Calculated properties

Within HSE, orthorhombic Ga5N3Se2S in Pmm2, No. 25 (remark: doubtful: it includes the strain energy of another functional's geometry) is found to have a ΔE_mix vs. Pmm2 Ga5N3Se3 and Pmm2 Ga5N3S3 of 14.54 meV atom⁻¹.